Simulation summary

Within PBEsol, magnesium copper iron oxide (Mg14CuFeO16) (P4/mmm) is found to have a density ρ of 3.964 g/cm^3, a nearest-neighbor distance averaged over all atoms of 2.084 Å, a cell length a of 8.455 Å, a c of 4.193 Å and a ⟨d⟩ from the Fe site to its 6 NNs of 2.095 Å. Within PBEsol, WMoGeSi3 (P4mm) is found to have an electronic density of states near the Fermi level (within about 0.2 eV) of 0.095 states/eV per atom. Within HSE06, SnGeSiO6 (P2) is found to have a calculated smallest valence-to-conduction band gap at the same k-point of 4.759 eV. Within PBE, L12 TiRh3 (remark: doubtful) is found to have a mean Fermi speed of 3.993 10⁵ m/s.